First-principles data

Task: estimate the r2SCAN result for LaY2Ir7Cu2 [R-3m].
Answer: permittivity at 633 nm (ε1) -13 and permittivity at 633 nm (ε2) 27

Q: What does r2SCAN give for LaCu2Zn [R-3m]?
A: The permittivity at 633 nm (ε1) is -8.7 and the permittivity at 633 nm (ε2) is 12.

Task: estimate the r2SCAN result for La2Al [Pnma].
Answer: permittivity at 633 nm (ε1) -5.5 and permittivity at 633 nm (ε2) 27

Q: What does r2SCAN give for Ca3Ga3Al2 [Cmcm]?
A: The permittivity at 633 nm (ε1) is -0.45 and the permittivity at 633 nm (ε2) is 26.

Q: What does r²SCAN+rVV10 give for K3CeSn2Se6 [C2/m]?
A: The permittivity at 633 nm (ε1) is 8.5 and the permittivity at 633 nm (ε2) is 2.1.

Task: estimate the r2SCAN result for TiNi9In2 [P4/mmm].
Answer: permittivity at 633 nm (ε1) -13 and permittivity at 633 nm (ε2) 24

Task: estimate the r2SCAN result for Sc4CPS2 [P2/m].
Answer: permittivity at 633 nm (ε1) 12 and permittivity at 633 nm (ε2) 6.5

Task: estimate the r2SCAN result for TiNiPtGa [I-4m2].
Answer: permittivity at 633 nm (ε1) 13 and permittivity at 633 nm (ε2) 24

Task: estimate the r2SCAN result for CoRh3 [Imm2].
Answer: permittivity at 633 nm (ε1) -20 and permittivity at 633 nm (ε2) 39

Task: estimate the r2SCAN result for Cu2HfGa [P63/mmc].
Answer: permittivity at 633 nm (ε1) 15 and permittivity at 633 nm (ε2) 21

Task: estimate the r2SCAN result for CePd2Al3 [P6/mmm].
Answer: permittivity at 633 nm (ε1) -5.7 and permittivity at 633 nm (ε2) 12

Task: estimate the r2SCAN result for SrY4In5 [P4/mmm].
Answer: permittivity at 633 nm (ε1) -4.8 and permittivity at 633 nm (ε2) 24

Task: estimate the r2SCAN result for Pd5PtAg6 [Immm].
Answer: permittivity at 633 nm (ε1) -7.3 and permittivity at 633 nm (ε2) 14

Task: estimate the r2SCAN result for Ca2Ir4GaGe3 [P-4m2].
Answer: permittivity at 633 nm (ε1) -1.8 and permittivity at 633 nm (ε2) 18

Task: estimate the r²SCAN+rVV10 result for Nb2Se3S [P3m1].
Answer: permittivity at 633 nm (ε1) 10 and permittivity at 633 nm (ε2) 5.7

Task: estimate the r2SCAN result for Ba3YbTa2O9 [P-3m1].
Answer: permittivity at 633 nm (ε1) 3.5 and permittivity at 633 nm (ε2) 2.1

Task: estimate the r²SCAN+rVV10 result for NbTe3 [P21/m].
Answer: permittivity at 633 nm (ε1) 9.0 and permittivity at 633 nm (ε2) 11

Q: What does r2SCAN give for Pd5AgS [P4/mmm]?
A: The permittivity at 633 nm (ε1) is -4.7 and the permittivity at 633 nm (ε2) is 17.

Task: estimate the r2SCAN result for Sr2Zn17 [R-3m].
Answer: permittivity at 633 nm (ε1) -13 and permittivity at 633 nm (ε2) 33

Q: What does r²SCAN+rVV10 give for La4SnSbTe2 [P2/m]?
A: The permittivity at 633 nm (ε1) is 8.0 and the permittivity at 633 nm (ε2) is 7.9.

Task: estimate the r2SCAN result for Y3Cu4Si2 [P-62m].
Answer: permittivity at 633 nm (ε1) 4.4 and permittivity at 633 nm (ε2) 15

Task: estimate the r2SCAN result for Y4Rh2InGe4 [C2/m].
Answer: permittivity at 633 nm (ε1) 4.9 and permittivity at 633 nm (ε2) 19

Task: estimate the r2SCAN result for LaAuSn [P63mc].
Answer: permittivity at 633 nm (ε1) -7.8 and permittivity at 633 nm (ε2) 23

Task: estimate the r²SCAN+rVV10 result for SrCaZn2Bi4 [I4mm].
Answer: permittivity at 633 nm (ε1) 13 and permittivity at 633 nm (ε2) 11

Task: estimate the r2SCAN result for Ti4NbIr5 [P4/mmm].
Answer: permittivity at 633 nm (ε1) 15 and permittivity at 633 nm (ε2) 29

Task: estimate the r2SCAN result for LaMnCo2 [R-3m].
Answer: permittivity at 633 nm (ε1) -3.1 and permittivity at 633 nm (ε2) 18

Task: estimate the r2SCAN result for Cr2Ir [Fd-3m].
Answer: permittivity at 633 nm (ε1) 3.6 and permittivity at 633 nm (ε2) 40

Task: estimate the r²SCAN+rVV10 result for CaHf4Se8 [R-3m].
Answer: permittivity at 633 nm (ε1) 9.0 and permittivity at 633 nm (ε2) 0.49

Q: What does r2SCAN give for Cu3TiTe2S2 [Cmm2]?
A: The permittivity at 633 nm (ε1) is 9.2 and the permittivity at 633 nm (ε2) is 0.77.

Q: What does r2SCAN give for SrPdAuSi2 [I-4m2]?
A: The permittivity at 633 nm (ε1) is -4.3 and the permittivity at 633 nm (ε2) is 11.

Q: What does r2SCAN give for Ca2Pd2Si [Fdd2]?
A: The permittivity at 633 nm (ε1) is -4.8 and the permittivity at 633 nm (ε2) is 14.

Q: What does r2SCAN give for Cu8GaAl2 [C2/m]?
A: The permittivity at 633 nm (ε1) is -9.3 and the permittivity at 633 nm (ε2) is 8.5.